Simulation summary

## amorphous In-Ga-O with In:Ga = 1:2, Ga atom (bonded to 5 O at 1.88 to 2.16 Å), quenched sample no. 5, free of defects
DFT (r2SCAN) results
remark: such values missed their lab check; a learned potential made the glass
⁷¹Ga quadrupolar coupling constant C_Q: 22.1 MHz
quadrupole asymmetry parameter η: 0.66

## amorphous Ga-Zn-O with Ga:Zn = 5:1, Ga atom (bonded to 4 O; 3.81 Å from the defect) at an O vacancy (charge 0; the missing O was bonded to 2 Ga and 1 Zn; nearest metals Ga at 1.6 Å, Ga at 1.6 Å, Zn at 2.3 Å, Ga at 2.9 Å and Ga at 3.2 Å)
HSE06 on r2SCAN geometries results
remark: such values missed their lab check; a learned potential made the glass
⁷¹Ga quadrupolar coupling constant C_Q: 25.7 MHz

## amorphous In-Ga-O with In:Ga = 1:5, Ga atom (bonded to 4 O at 1.82 to 1.86 Å), quenched sample no. 4, free of defects
HSE06 on r2SCAN geometries results
remark: such values missed their lab check; a learned potential made the glass
⁷¹Ga quadrupolar coupling constant C_Q: 28.5 MHz

## amorphous Ga-Zn-O with Ga:Zn = 2:1, Ga atom (bonded to 4 O at 1.82 to 1.85 Å), quenched sample no. 8, free of defects
HSE06 on r2SCAN geometries results
remark: such values missed their lab check; a learned potential made the glass
⁷¹Ga quadrupolar coupling constant C_Q: -8.0 MHz

## amorphous phase of In-Ga-Zn-O with 1:4:1 cation stoichiometry, Ga atom (bonded to 5 O; 3.28 Å from the defect) at interstitial H (charge -1; as H on metal; nearest metals Ga at 1.5 Å, Ga at 2.6 Å, Ga at 2.6 Å, In at 2.9 Å and Zn at 3.2 Å)
DFT (r2SCAN) results
remark: such values missed their lab check; a learned potential made the glass; usually not the lowest form at this charge; includes a lasting rearrangement of the glass
⁷¹Ga quadrupolar coupling constant C_Q: -20.1 MHz
quadrupole asymmetry parameter η: 0.26

## amorphous Ga-Zn oxide (Ga:Zn = 1:1), Ga atom (bonded to 5 O at 1.86 to 2.04 Å), defect-free, quenched sample 7
HSE06 on r2SCAN geometries results
remark: such values missed their lab check; a learned potential made the glass
⁷¹Ga quadrupolar coupling constant C_Q: -12.1 MHz

## amorphous-phase Ga2O3, Ga atom (bonded to 5 O; 2.42 Å from the defect) at interstitial H (charge +1; as a hydroxyl; nearest metals Ga at 2.4 Å, Ga at 2.4 Å, Ga at 2.6 Å, Ga at 2.7 Å and Ga at 3.4 Å)
HSE06 on r2SCAN geometries results
remark: such values missed their lab check; a learned potential made the glass
⁷¹Ga quadrupolar coupling constant C_Q: 15.8 MHz

## amorphous phase of In-Ga-Zn-O with 2:3:1 cation stoichiometry, Ga atom (neighbours O at 1.80, 1.81 and 1.93 Å; H at 1.65 Å; nearest metal Ga at 3.01 Å; 1.65 Å from the defect) at an O vacancy holding one H (charge +1; as H on metal; the missing O was bonded to 1 In, 2 Ga and 1 Zn; nearest metals Ga at 1.8 Å, Zn at 2.2 Å, In at 2.4 Å, Ga at 3.1 Å and Zn at 3.5 Å)
HSE06 on r2SCAN geometries results
remark: such values missed their lab check; a learned potential made the glass; includes a lasting rearrangement of the glass
⁷¹Ga quadrupolar coupling constant C_Q: -31.2 MHz
quadrupole asymmetry parameter η: 0.35

## amorphous In-Ga-Zn oxide (In:Ga:Zn = 1:2:1), Ga atom (bonded to 4 O at 1.78 to 1.87 Å), defect-free, quenched sample 5
HSE06 on r2SCAN geometries results
remark: such values missed their lab check; a learned potential made the glass
⁷¹Ga quadrupolar coupling constant C_Q: 19.7 MHz

## amorphous phase of In-Ga-Zn-O with 3:2:1 cation stoichiometry, Ga atom (bonded to 4 O; 3.76 Å from the defect) at an O vacancy (charge 0; the missing O was bonded to 1 In and 2 Ga; nearest metals Ga at 1.5 Å, Ga at 1.7 Å, In at 2.7 Å, Ga at 3.3 Å and Zn at 3.6 Å)
LAK on r2SCAN geometries results
remark: such values missed their lab check; a learned potential made the glass
⁷¹Ga quadrupolar coupling constant C_Q: 18.0 MHz